Computed values

r2SCAN+rVV10 gives the ligand transfer F* + B(CH3)3 → CH3* + BF(CH3)2, which hands CH3 to a top Al atom (originally bonded to 3 O and 3 F) on fluorinated α-Al₂O₃(0001) with 15.3 F/nm² (1.37 nm² slab cell) (remark: this method missed its lab check on barriers; a surface atom is also pulled from its site) an intrinsic barrier from the adsorbed state of 2.88 eV, an energy of the TS referenced to the separated reactants of 2.57 eV and an energy barrier of the back reaction from the adsorbed products of 0.51 eV.
RPBE//rev-vdW-DF2 predicts that the reaction HI* + F* → HF* + I* on Mo(110) precovered with 10.7 F per nm² (slab cell with a surface area of 1.12 nm²) (remark: an adsorbed state may be short-lived; the layer rearranges into a higher form than its reference, and a lower one may exist; the layer has a lower arrangement that the search missed) has a barrier height from the separately adsorbed reactants of 0.35 eV and a reverse activation energy relative to the separately adsorbed products of 1.42 eV.
PBEsol on r2SCAN geometries gives Mo migration by the interstitial mechanism in Nb4N3 in I4/mmm (remark: not checked against measurements; a lower path may be missing) a 3D migration barrier of 2.93 eV and a formation energy of the highest transition state for Mo migration, referenced to bulk Mo of 9.99 eV.
r²SCAN gives an In atom (bonded to 6 O; 2.14 Å from the defect) at an O vacancy (charge 0; the missing O was bonded to 3 In; nearest metals In at 2.1 Å, In at 2.2 Å, In at 2.8 Å, In at 3.6 Å and In at 3.6 Å) in amorphous multicomponent oxide with In, Ga and Zn cations in a mole ratio of 10:1:1 (remark: not checked against measurements; a learned potential made the glass; it may ionize in a larger cell; includes a lasting rearrangement of the glass; with the core hole its sign may differ) an initial-state In 1s core-level shift (CLS) from the mean In binding energy in the defect-free film of 0.09 eV and a defect-induced initial-state shift in the In 1s binding energy of the same atom of 0.46 eV.
LAK on r2SCAN geometries predicts that an O atom (bonded to 1 In and 2 Ga; 3.23 Å from the defect) at an O vacancy (charge 0; the missing O was bonded to 1 In and 2 Zn; nearest metals Zn at 1.6 Å, Zn at 1.6 Å, In at 2.1 Å, Zn at 2.8 Å and In at 3.0 Å) in amorphous multicomponent oxide with In, Ga and Zn cations in a mole ratio of 1:1:2 (remark: such values missed their lab check; a learned potential made the glass) has a ¹⁷O quadrupole coupling constant (C_Q) of 5.32 MHz.
r²SCAN gives an O atom (bonded to 2 Ga and 1 Zn; 2.69 Å from the defect) at an O vacancy holding one H (charge +1; as H on metal; the missing O was bonded to 3 Ga; nearest metals Ga at 1.6 Å, Ga at 2.2 Å, Ga at 2.7 Å, Zn at 3.2 Å and Ga at 3.5 Å) in amorphous GaZnO_x (Ga/Zn = 2/1) (remark: such values missed their lab check; a learned potential made the glass) a ¹⁷O quadrupole coupling constant (C_Q) of 4.03 MHz and an electric field gradient asymmetry parameter of 0.72.
PBEsol on HSE06 geometries gives a silver interstitial in monoclinic HfO₂ in P2₁/c, No. 14 (charge 0, spin 1/2, about C1 symmetry, nucleus: Hf with 7 O at 2.03 to 2.30 Å, 4.36 Å from the atom with the most spin) (remark: hardly checked against measurements for such a metal; this charge is never the stable one; the orbital term is left out, and may be large; the isotropic part lacks core polarization) an A_iso(¹⁷⁷Hf) of 42.1 MHz and a ¹⁷⁷Hf anisotropic hyperfine parameter b (A∥ = a + 2b) of 1.17 MHz.
ωB97X-D3(BJ) gives the gas-phase reaction Ru(dmbd)(CO)2 + Si(OH)(NH2)3 → RuH(OSi(NH2)3)(dmbd)(CO)2 (second reactant: a molecular model of a silanol on nitride; surface modeled: silicon nitride; dmbd: 2,3-dimethylbutadiene) (remark: the new group bends back onto the metal, which a surface may not allow) a ΔZPVE from reactants to products of 5.4 kJ/mol.
r2SCAN ΔSCF on r2SCAN+rVV10 geometries predicts that an N atom (in NH2; bonded to 2 H, and to 2 Rh of the surface) of the adsorbed product of the step NH3 → NH2* + H* (NH3 dissociates at a bond to H) on clean Rh(111) surface (adsorption density 1.01 nm⁻²) (remark: not checked against measurements; the product may have lower forms) has a shift in N 1s core ionisation energy (binding energy plus adsorbate-free surface work function) relative to nitrogen attached to 3 H in NH₃ gas of -2.33 eV, a N 1s binding-energy shift excluding final-state relaxation, with the pre-adsorption surface work function added (reference: N bonded to 3 H in gas-phase NH₃) of 2.50 eV and a final-state (FS) term of the N 1s CLS (ref. N bound to 3 H in NH₃ gas, adsorbate-free surface WF added) of -4.83 eV.
r²SCAN predicts that an O atom (bonded to 2 Ga and 1 Zn; 2.73 Å from the defect) at an O vacancy holding two H (charge +2; as one H on metal and a hydroxyl; the missing O was bonded to 3 Ga; nearest metals Ga at 1.8 Å, Ga at 1.8 Å, Ga at 2.5 Å, Ga at 3.3 Å and Ga at 3.4 Å) in amorphous GaZnO_x (Ga/Zn = 5/1) (remark: not checked against measurements; a learned potential made the glass; without the cell's charged background, about 0.2 eV higher per unit of positive charge; with the core hole its sign may differ) has an initial-state O 1s core-level shift (CLS) from the mean O binding energy in the defect-free film of 0.62 eV and a defect-induced initial-state shift in the O 1s binding energy of the same atom of 0.42 eV.
rev-vdW-DF2 predicts that the band of the bend of OH bonded to Si (mixed with the Si-O stretch of OH bonded to Si; one mode per cell) at the reacting site before the step O-Hf(OMe)3* → O-HfH(OMe)2* + H2C=O (earlier: Hf(OMe)4 monomer binds at O-H and loses OMe as MeOH) on α-cristobalite SiO2(101) with 4.9 single silanols per nm² (1.6 nm² cell) (remark: not checked against measurements) has an infrared intensity per cell for polarization perpendicular to the surface of 50 km/mol.
r2SCAN ΔSCF predicts that an Al atom (bonded to 1 H at 1.78 Å, 1 O at 1.97 Å and 4 Ti at 2.74 to 2.88 Å; bonded to the added H; in the electrode's outer plane) at interstitial H (0.9 Å outside the electrode's outer plane) in a stack of amorphous HfO2 between Ti3AlC(001) electrodes (remark: atoms' shifts narrowly missed their lab check; one small model of the interface; the stack's own moments are left out; the frozen core made Al's shifts 12% off in test molecules) has a defect-induced shift in the Al 2p binding energy of the same atom of 0.17 eV.
DD-PBE0 on HSE06 geometries gives Si on Hf's site next to interstitial O in HfZrO4 in Pc (polar orthorhombic phase, Hf and Zr in alternate (001) planes, charge -1, spin 1/2, about C1 symmetry, nucleus: Zr with 8 O at 2.13 to 2.45 Å, 2.29 Å from the atom with the most spin) (remark: this charge is never the stable one; the isotropic part lacks core polarization) a Zr-91 spin-dipolar hyperfine constant A_dip (A∥ = A_iso + 2A_dip) of 0.69 MHz.
GGA-PBEsol gives polar o-HfO₂ co-doped on the cation sublattice with Y (6.25%) and Mo (3.12%) (σ = 0, Hf₂₉Y₂MoO₆₄ SQS (one configuration), lowest path found for P reversal of 32 f.u., no constraint on the path) (remark: not checked against measurements) an energy barrier to polarisation reversal, ΔEb of 46.9 meV per formula unit.
RPBE//rev-vdW-DF2 gives the reaction Mo(NH3)Cp2* → Mo(NH3)(Cp)* + (Cp)* on Mo/N-terminated β-Mo2N(001) (remark: this method puts whole depositions too far uphill; an adsorbate's ring lies on the surface, and has nearly left its metal) a reaction energy with each species adsorbed separately of -0.49 eV.
ωB97M-V//ωB97X-D3(BJ) predicts that the gas-phase protolysis MoI4 + CH3OH → Mo(CH3O)I3 + HI has a κ_Eckart (highest TS, 100 °C) of 1.5, a κ_Eckart (highest TS, 200 °C) of 1.3, a κ_Eckart (highest TS, 300 °C) of 1.2 and a κ_Eckart (highest TS, 400 °C) of 1.2.
r2SCAN+rVV10 predicts that the reaction GeH3SiH3(g) → GeH2SiH3* + H* (dissociative adsorption; GeH2SiH3 goes to the Si adatom and H to the Si rest atom) at an adatom and the nearest rest atom (bare Si and bare Si) on clean Si(111)-2×2 adatom surface (in-plane supercell area 1.54 nm²) has a ZPE correction to the activation barrier, relative to the adsorbed state of -0.13 eV, a zero-point vibrational energy (ZPVE) correction to the TS energy, relative to the separated reactants of -0.12 eV, a zero-point energy correction to the adsorption energy before reaction of 0.01 eV and a zero-point correction to ΔE_rxn, from the separated reactants to the product of 0.05 eV.
GGA-PBEsol predicts that randomly placed In atoms on Al sites in Al3Sc in Pm-3m (5.8 per 100 lattice sites, or 8% of the Al sites) has a D_calc of 3.51 g cm⁻³ and a volume dilatation referred to a perfect lattice of as many sites (uncertain by no less than 0.5 percentage points) of 2.1 %.
r²SCAN predicts that gallium replacing indium next to nitrogen replacing oxygen in cubic In₂O₃ (defect charge +1, In site with CN = 6, host d(In–O) = 2.13–2.23 Å) (remark: such values missed their lab check) has an initial-state O 1s BE shift vs. pristine bulk (one atom, 1.8 Å from defect center) of 1.41 eV, an initial-state O 1s BE shift vs. pristine bulk (one atom, 2.4 Å from defect center) of 0.77 eV, an initial-state O 1s core-level binding-energy shift relative to the perfect crystal, averaged over 2 atoms 2.5 Å from the defect center of 0.31 eV, an initial-state O 1s BE shift vs. pristine bulk (one atom, 2.7 Å from defect center) of 0.80 eV, an initial-state O 1s BE shift vs. pristine bulk (one atom, 3.6 Å from defect center) of 0.61 eV and an initial-state O 1s core-level binding-energy shift relative to the perfect crystal, averaged over 2 atoms 3.8 Å from the defect center of 0.17 eV.
r²SCAN predicts that an O atom (bonded to 1 In, 2 Ga and 1 Zn; 3.79 Å from the defect) at interstitial H (charge +1; as a hydroxyl; nearest metals Zn at 2.5 Å, In at 2.7 Å, Zn at 2.7 Å, In at 2.8 Å and Ga at 3.1 Å) in amorphous In-Ga-Zn oxide (In:Ga:Zn = 2:3:1) (remark: not checked against measurements; a learned potential made the glass; includes a lasting rearrangement of the glass; without the cell's charged background, about 0.2 eV higher per unit of positive charge; with the core hole its sign may differ) has an initial-state O 1s core-level shift (CLS) from the mean O binding energy in the defect-free film of 0.01 eV and a defect-induced initial-state shift in the O 1s binding energy of the same atom of 0.00 eV.
rev-vdW-DF2 gives the band of the bend of OH bonded to Ga (the higher in wavenumber of 2 such; one mode per cell) at the reacting site before the step O-H* + TiCl4 → O-TiCl3* + HCl on amorphous InGaZnO₄ with a surface OH density of 6.9 nm⁻² (1.2 nm² per periodic cell) (remark: not checked against measurements; one small patch, and a learned potential made the glass) an infrared intensity per cell for polarization perpendicular to the surface of 12 km/mol.
r2SCAN+rVV10 gives ZnEt2 adsorbed on hydroxylated rutile SnO2(110), with 4.7 terminal OH and 4.7 bridging OH per nm² (non-dissociative adsorption, θ = 0.78 nm⁻²) (remark: the gap nearly closes, so it's sensitive to the cell and method; at best metastable, as a reacted form is lower in r2SCAN+rVV10) a surface deformation energy of 0.09 eV, a deformation energy of the adsorbate of 0.09 eV, an adsorbate-surface interaction energy E_int at the adsorbed geometry of -0.88 eV and an E_ads,nl (nonlocal dispersion part of the adsorption energy) of -0.44 eV.
r²SCAN gives an extra Pt atom in amorphous Ta50N32O18 (relaxed from the largest voids, mean over sites) (remark: a learned potential made the glass) a net Bader charge on Pt in the relaxed resting position of -1.11 e, a volume of the Bader basin of Pt at its resting site of 23.4 Å3, a magnetic moment on Pt at its relaxed site of 0 Bohr magnetons and a nearest-neighbour distance from Pt at its equilibrium position of 2.35 Å.
RPBE//rev-vdW-DF2 predicts that the reaction Al(CH3)2F* → Al(CH3)F* + CH3* on Pt(111) (remark: this method puts whole depositions too far uphill; a bond is so stretched that an adsorbate may be little more than its pieces) has a reaction energy with each species adsorbed separately of -0.56 eV.